Computed values

With r²SCAN+rVV10, we obtain for the reaction SiH2Cl* → SiH2* + Cl* (decomposition of an adsorbed fragment; the group's Cl moves to a surface Si atom that is three or more bonds from its site, and its Si atom bonds to a surface Si atom that is two bonds from its site) at the two atoms of one dimer (Ge-SiH2Cl and Ge-Cl) on clean Si(001)-(2×1) apart from the reaction site (2.36 nm² supercell) a ZPE correction to Ea of -0.02 eV. With r²SCAN+rVV10, we obtain for the etch step *MoOF3 + *F → MoOF4(g) (the Mo is an adatom, and takes F from the terrace) on Mo(110) with its terrace covered by 8.0 F per nm² (1.12 nm² supercell) (remark: the reference surface isn't in its lowest form) a ZPVE correction to the reaction barrier of -0.02 eV and a ΔZPE for the step to the separated products of 0.01 eV. Calculations on the reaction BCl3(g) + H* → BCl2* + HCl(g) (exchange with a surface group; the two bonds swap partners) at a surface Ge atom on H-terminated Ge(001)-(2×1) (2.56 nm² supercell) with r²SCAN+rVV10 yield a ZPE correction to the activation barrier, relative to the adsorbed state of -0.07 eV, a zero-point vibrational contribution to the energy of the activated complex, relative to the separated reactants of -0.06 eV, a zero-point correction to E_ads before reaction of 0.01 eV and a change in zero-point energy from the separated reactants to the separated products of -0.04 eV. Calculations on the reaction SiH4(g) → SiH3* + H* (dissociative adsorption; SiH3 goes to the As atom and H to the Ga atom) at a threefold atom at the trench's edge and the dimer atom that it bears (bare Ga and bare As) on clean GaAs(001)-(2×4)β2 (2.55 nm² supercell) with r²SCAN+rVV10 yield a ZPE correction to the activation barrier, relative to the adsorbed state of -0.02 eV, a zero-point vibrational contribution to the energy of the activated complex, relative to the separated reactants of 0.01 eV, a zero-point correction to E_ads before reaction of 0.03 eV and a ΔZPE of reaction (separated reactants → product) of 0.03 eV. With r²SCAN+rVV10, we obtain for the reaction SiH3CH3(g) → SiH2CH3* + H* (dissociative adsorption) at the two atoms of one dimer (bare Si and bare Si) on clean 2×1-reconstructed Si(001) surface with one C atom at the nearest like surface site to which the reaction site is not bonded (2.36 nm² supercell) a ZPE correction to the activation barrier, relative to the adsorbed state of -0.01 eV, a zero-point vibrational contribution to the energy of the activated complex, relative to the separated reactants of 0.01 eV, a zero-point correction to E_ads before reaction of 0.03 eV and a ΔZPE of reaction (separated reactants → product) of 0.05 eV. Calculations on the reaction H(g) + H* → H2(g) (abstraction by a radical) at a surface C atom on H-covered diamond(111) (0.88 nm² supercell) with r²SCAN+rVV10 yield a ZPE correction to the activation barrier, relative to the adsorbed state of -0.07 eV, a zero-point vibrational contribution to the energy of the activated complex, relative to the separated reactants of -0.06 eV, a zero-point correction to E_ads before reaction of 0.01 eV and a change in zero-point energy from the separated reactants to the separated products of -0.07 eV. With r²SCAN+rVV10, we obtain for the etch step (*Si)2(*SiH)SiH + CF2(g) → (*Si)(*SiH)SiH-CF2-*Si (CF2 inserting into the Si-Si back bond) on Si(100)-(2×1), with one H on each dimer atom (1.18 nm² cell) a ZPE correction to the activation energy from the adsorbed state of 0.03 eV, a zero-point contribution to the energy of the transition state above the separated reactants of 0.06 eV, a ΔZPE of adsorption before reaction of 0.03 eV and a ΔZPE of reaction (separated reactants → product) of 0.10 eV. With r²SCAN+rVV10, we obtain for the etch step (*O)4Si + HF(g) → (*O)3SiF + *OH (HF breaking the Si-O back bond) on bare α-quartz SiO2(0001), closed by siloxane bridges (1.44 nm² supercell) a ZPE correction to the activation energy from the adsorbed state of 0.02 eV, a zero-point contribution to the energy of the transition state above the separated reactants of 0.08 eV, a ΔZPE of adsorption before reaction of 0.06 eV and a ΔZPE of reaction (separated reactants → product) of 0.10 eV. With r²SCAN+rVV10, we obtain for the ligand transfer F* + CCl4 → Cl* + CFCl3, which hands Cl to a top Zr atom (originally bonded to 6 F) on β-ZrF₄(100) slab (1.54 nm² supercell) a ZPE correction to the activation energy from the adsorbed state of -0.01 eV, a zero-point contribution to the energy of the transition state above the separated reactants of 0.02 eV, a ΔZPE of adsorption before reaction of 0.03 eV and a ΔE_ZPE for the reaction, from isolated reactants to isolated products of 0.02 eV. With r²SCAN+rVV10, we obtain for the reaction N-SiH2(NEt2)* + H → N-SiH2* + HNEt2 (ligand's removal by a hydrogen atom; following N-H* + SiH2(NEt2)2 → N-SiH2(NEt2)* + HNEt2; the grafted Si is bonded to one NH of the surface) on β-Si₃N₄(0001) with mixed NH₂ (6.0 per nm²) and NH (6.0 per nm²) termination (1.50 nm² supercell) (remark: the saddle covers only part of the step) a ZPE correction to the activation barrier, relative to the adsorbed state of 0.09 eV and a zero-point vibrational contribution to the energy of the activated complex, relative to the separated reactants of 0.10 eV. Calculations on the reaction NH2* + H* → NH3(g) (recombinative desorption) at two neighbouring top atoms (Al-NH2 and Ga-H) on (0001) surface of GaN, hydrogen-terminated away from the reaction site (θ_H = 0.75 ML, cell area 1.05 nm²) with r²SCAN+rVV10 yield a ZPE correction to Ea of -0.04 eV and a zero-point vibrational contribution to the energy of reaction to the separated products of 0.01 eV. Calculations on the ligand transfer F* + Si(CH3)4 → CH3* + SiF(CH3)3, which hands CH3 to a top Hf atom (originally bonded to 6 F) on HfF₄(100) (1.52 nm² supercell) with r²SCAN+rVV10 yield a ZPE correction to the activation energy from the adsorbed state of -0.01 eV, a zero-point contribution to the energy of the transition state above the separated reactants of 0.00 eV, a ΔZPE of adsorption before reaction of 0.01 eV and a ΔE_ZPE for the reaction, from isolated reactants to isolated products of -0.05 eV. Calculations on the ligand transfer F* + Sn(acac)2 → acac* + SnF(acac), which hands acac to a top Al atom (originally bonded to 2 O and 2 F) on amorphous Al2O3 with 7.2 F per nm² (1.11 nm² cell) with r²SCAN+rVV10 (remark: one patch of a glass that a learned potential made; the surface is metastable, as it has a lower form) yield a ZPE correction to the activation energy from the adsorbed state of -0.01 eV, a zero-point contribution to the energy of the transition state above the separated reactants of 0.00 eV, a ΔZPE of adsorption before reaction of 0.01 eV and a ΔE_ZPE for the reaction, from isolated reactants to isolated products of 0.01 eV. With r²SCAN+rVV10, we obtain for the reaction Et* → CH2=CH2* + H* (ligand's decomposition on a metal; following C2H6 → Et* + H) on clean copper (111) surface (0.88 nm² supercell) a ZPE correction to Ea of -0.15 eV and a zero-point vibrational contribution to the energy of reaction of -0.10 eV. Calculations on the reaction HfCl3* → HfCl2* + Cl* (further dissociation; following HfCl4 → HfCl3* + Cl*; the grafted Hf is bonded to three O of the surface) on bare wurtzite ZnO(10-10) (1.34 nm² cell) with r²SCAN+rVV10 yield a ZPE correction to Ea of -0.01 eV and a zero-point vibrational contribution to the energy of reaction of 0.01 eV. Calculations on the etch step *Hf + *OH + HF(g) + H2O(g) → *Hf-F + H2O(g) + H2O(g) (HF turning OH into H2O, with H2O as the proton's relay) on aminated monoclinic HfO2(001), with 3.8 bridging NH2 and 3.8 bridging OH per nm² (1.06 nm² cell) with r²SCAN+rVV10 (remark: the surface is metastable, as it has a lower form) yield a ZPE correction to the activation energy from the adsorbed state of -0.10 eV, a zero-point contribution to the energy of the transition state above the separated reactants of 0.08 eV and a ZPE correction to the coadsorption energy of the two reactant molecules before reaction of 0.18 eV. With r²SCAN+rVV10, we obtain for the etch step COF2(g) → COF (on 1 Ga and 1 O) + F (on 2 Zn) (COF2 breaking its C-F bond) on pristine amorphous InGaZnO₄ (cell area 1.16 nm²) (remark: one patch of a glass that a learned potential made; the path starts from an adduct; the saddle covers only a later part of the step) a zero-point energy correction to the barrier relative to the adsorbed reactant of -0.02 eV. Calculations on the reaction H2(g) + C2H5* → H* + C2H6(g) (exchange with a surface group; the molecule's H atom bonds to the surface group's C atom, and the rest of the molecule stays on the surface) at a surface Ga atom on otherwise H-covered GaN(0001) (H on three top atoms in four, a neighbouring Ga bears H, 1.05 nm² cell) with r²SCAN+rVV10 yield a ZPE correction to the activation barrier, relative to the adsorbed state of 0.02 eV, a zero-point vibrational contribution to the energy of the activated complex, relative to the separated reactants of 0.10 eV, a zero-point correction to E_ads before reaction of 0.08 eV and a change in zero-point energy from the separated reactants to the separated products of 0.18 eV. Calculations on the reaction O-Ti(OiPr)3* + O3 → O-Ti(OiPr)2(OCMe2-OOOH)* (oxidant's insertion; following O-H* + Ti(OiPr)4 → O-Ti(OiPr)3* + iPrOH; the grafted Ti is bonded to one O and one OH of the surface) on hydroxylated (001) surface of anatase TiO₂, bearing 4.7 terminal OH groups per square nanometre (1.28 nm² supercell) with r²SCAN+rVV10 yield a ZPE correction to the activation barrier, relative to the adsorbed state of -0.13 eV, a zero-point vibrational contribution to the energy of the activated complex, relative to the separated reactants of -0.09 eV, a zero-point correction to E_ads before reaction of 0.05 eV and a ΔZPE of reaction (separated reactants → product) of 0.12 eV. With r²SCAN+rVV10, we obtain for the reaction O-H* + O-Hf(C5H5)(NMe2)2* → (O)2Hf(C5H5)(NMe2)* + HNMe2 (later ligand exchange; following O-H* + HfCp(NMe2)3 → O-Hf(C5H5)(NMe2)2* + HNMe2; the grafted Hf is bonded to two O of the surface) on hydroxylated monoclinic-phase ZrO₂ (1̄11), bridging OH site density 4.5 per nm² (1.33 nm² supercell) a ZPE correction to Ea of -0.08 eV and a zero-point vibrational contribution to the energy of reaction to the separated products of -0.01 eV.